Cd6Mo [Fm-3m] was studied in vdW-DF (remark: doubtful: it includes the strain energy of another functional's geometry), where its ΔEf equals 0.2 eV/atom. Within WC, CoAg [P-6m2] (remark: doubtful: it includes the strain energy of another functional's geometry) is found to have a ΔEf of 0.5 eV/atom. Within DFT (LDA), B2FeNi [Amm2] is found to have a ΔEf of -0.4 eV/atom. Within rVV10, BN [Fm-3m] is found to have a ΔEf of 0.6 eV/atom. Experimentally, BN (hexagonal, P63/mmc) has a formation enthalpy of -60.2 kcal/mol (298 K, fluorine combustion calorimetry). Within PET-OMat-S (machine-learned potential), CoMnNiPt [Pmmm] is found to have a ΔEf of -0.2 eV/atom. Al2BiLaO6 [I-42m] was studied in DFT (LDA) (remark: doubtful: it includes the strain energy of another functional's geometry), where its ΔEf equals -3.0 eV/atom. Within DFT-PBEsol, CGe7 [R3] (remark: doubtful: it includes the strain energy of another functional's geometry) is found to have a ΔEf of 0.3 eV/atom. Cd4OSb2 [I4/mmm] was studied in RPBE, where its ΔEf equals -0.2 eV/atom.